Calculated properties

harmonic transition-state theory on rev-vdW-DF2 gives the reaction N2H4* → 2 NH2* on Ru(0001) precovered with 1.3 dmpd per nm² (1.59 nm² cell, dmpd: 2,4-dimethylpentadienyl) (remark: this method missed its lab check on clean surfaces' barriers) a log10 of the forward rate constant in s⁻¹ (200 °C) of 11.0, a log10 of the forward rate constant in s⁻¹ (300 °C) of 11.4, a log10 of the forward rate constant in s⁻¹ (400 °C) of 11.7 and a log10 of the backward rate constant in s⁻¹ (300 °C, per site at unit coverages) of -4.6.

HSE06 predicts that a regular Si-Si bond with added H and OH near the interface of Si4O5N2 on Si(001) (0.1 Å from interface 2 on the amorphous Si₄O₅N₂ side) (remark: one site in one model; its depth differs with its charge) has a net spin moment (charge state +1) of 1 μB and a largest Hirshfeld spin of one atom, on Si (charge state +1) of 0.47 μB.